Simulation summary

* CaHfPt2 (P4/mmm, No. 123): r²SCAN absorption of a small sphere in water (400 to 700 nm) 29 μm²/μm³, absorption of a small sphere in water (700 to 1350 nm) 5.4 μm²/μm³
* C28H20Cl6FeN4 (P-1): r2SCAN+rVV10 shifted to the HSE06 gap onset of direct absorption at 1 per μm 3.14 eV, calculated onset above band gap 0.02 eV, onset of direct absorption at 10 per μm 3.20 eV, direct absorption at 589 nm 0.00 per μm, efficiency of an ideal solar cell 0.5 μm thick by direct absorption 2.7 %
* SrAg3In6 (P2_1/m, No. 11): r²SCAN states at the Fermi level 0.32 per eV per atom
* NbCrP (P-62m, No. 189): r²SCAN plasma frequency 1.83 eV, rms Fermi velocity 1.82 ×10⁵ m/s, resistivity times mean free path 28.7 ×10⁻¹⁶ Ω m², lowest plasma frequency 1.67 eV, highest plasma frequency 2.12 eV, resistivity times mean free path along best axis 21.8 ×10⁻¹⁶ Ω m²